Calculated properties

[SevenNet-0+D3(BJ) (machine-learned potential)] InAlO3 (R32), R32 order with 12% unlike pairs: E_form = -2.31 eV per atom
[WC] cubic TaNaO3 (Pm-3m), +4.5% shear strain between [110] and [001]: me* = 0.42 m_e
[r2SCAN+D3(BJ)] monoclinic AsNbS4 (Cm): calculated band gap = 0.00 eV
[PET-OMAD-S+D3(BJ) (machine-learned potential)] orthorhombic VGaHg4O8 (F222), +1.8% shear strain between [001] and [010]: E(ε) − E(0) = 0.061 meV/atom, τ_shear = 0.081 GPa
[GGA-PBE] monoclinic V2NbHfO8 (P2), spins alternating (001) planes: largest atomic spin magnetic moment = 1.159 μ_B, energy relative to the ferromagnetically initialized configuration = 119.2 meV per V atom
[PBE+D3(BJ)] orthorhombic ReMo3S8 (Imm2): unit-cell edge length a = 3.133 Å, cell parameter along the b axis = 24.10 Å, c-axis length = 5.454 Å, density = 5.891 g/cm3, ⟨dNN⟩ = 2.392 Å, minimum first-shell coordination distance d_min of Mo = 2.397 Å
[GGA-PBEsol] trigonal ordered W0.5Mo0.5N (P3m1), +0.75% uniaxial strain along [0001]: unit-cell edge length a = 2.895 Å, c-axis length = 6.358 Å, density = 11.07 g/cm3, ⟨dNN⟩ = 1.988 Å, minimum first-shell coordination distance d_min of N = 1.977 Å, maximum first-shell N–neighbour separation r_max = 2.059 Å
[PET-MAD-S 1.6 (machine-learned potential)] hexagonal Hf2N2S (P63/mmc): volume per atom = 14.2 Å^3/atom
[r2SCAN+rVV10] cubic SnNiPdCu (F-43m): calculated band gap = 0.00 eV
[r²SCAN] trigonal NiPtRu2 (P3m1), -1% biaxial strain in the (0001) plane: average vF = 3.347 10⁵ m/s, E(ε) − E(0) = 4.597 meV/atom, mean in-plane stress σ∥ (positive = tensile) = -5.360 GPa
[GW (G0W0 from PBE)] tetragonal SnZr2HfO8 (P-4m2): calculated lowest direct band-gap energy E_dir = 3.632 eV
[GGA-PBEsol] YScGa2O6 (R3), on the lattice of YScAl2O6: ⟨dNN⟩ = 1.973 Å, average distance from the Ga site to its 6 nearest neighbors = 1.993 Å
[r²SCAN] trigonal Cd3S2Te (P-3m1): calculated band gap = 0.00 eV
[PET-OMat-S (machine-learned potential)] rhombohedral Al2RuScO6 (R3): single-crystal elastic constant C44 = 81.10 GPa, VRH Poisson's ratio = 0.317, vL (polycrystal) = 7.841 km s⁻¹, vt (polycrystal) = 4.058 km s⁻¹, Debye temperature from elastic constants = 627.0 K
[GGA-PBEsol] Ga3Al5N8 (Pm): static relative permittivity = 9.3
[r²SCAN] hexagonal Mn2SrBaO6 (P-6m2), -1.2% uniaxial strain along [1-100] (remark: not the ground state; doubtful): hole effective mass (harmonic mean over directions) = 3.137 m_e
[r²SCAN] ordered WS0.5Se1.5, two-dimensional structure: calculated band gap = 1.70 eV
[GGA-PBEsol] Ruddlesden-Popper SnSr2O4 (I4/mmm), +1% biaxial strain in the (100) plane: me* = 0.35 m_e
[SevenNet-l3i5 (machine-learned potential)] Ba2CoNiTe4 (P4mm): compression modulus = 36 GPa
[MACE-MPA-0 (machine-learned potential)] monoclinic Ga2Sb2SeTe5 (Pm) (remark: doubtful: it includes the strain energy of another functional's geometry): E_form = -0.20 eV per atom
[HSE06@PBE] langasite-type Ba3Ga3Si2NbO14, +5.4% shear strain between [1-100] and [0001]: calculated band gap = 5.51 eV
[PET-OMat-S (machine-learned potential)] RbAgCuBr4 (P42/mmc), -1% biaxial strain in the (100) plane: E(ε) − E(0) = 0.556 meV/atom, mean in-plane stress σ∥ (positive = tensile) = -0.244 GPa
[GGA-PBE] orthorhombic GeTiO4 (Cmmm) (remark: without LO-TO splitting): highest optical phonon frequency at Γ = 772 cm-1
[r²SCAN] SnSSe, two-dimensional structure, +1.2% biaxial strain in its plane (remark: doubtful): IP = 6.54 eV